Computed values

1. rhombohedral Ag₄Sn₂Se₅ (space group R3̄m, #166): DFT-PBEsol lowest optical-branch frequency at the BZ center (negative for an imaginary mode) 14.14 cm-1